With r²SCAN, we obtain for Al diffusion along the Σ11 (113)[1-10] symmetric tilt grain boundary in bcc Mo (remark: this method missed its lab check) an energy penalty for substitutional occupancy by Al relative to its most stable state there of 0.00 eV, a ΔE(Al_Mo–V_Mo) vs. the lowest-energy Al configuration there of 1.26 eV and a relative energy of the Al interstitial or interstitialcy, referenced to the most stable Al state there of 0.99 eV.
Calculations on volume diffusion of aluminum in rhodium with GGA-PBEsol (remark: the same calculation in r2SCAN missed its lab check) yield an energy penalty for substitutional occupancy by Al relative to its most stable state there of 0.00 eV and a ΔE(Al_Rh–V_Rh) vs. the lowest-energy Al configuration there of 2.01 eV.